Computed values

At the DFT (LDA) level, tetragonal BaPbO3 (space group I4/mcm, No. 140) shows a formation energy of -2.08 eV/atom.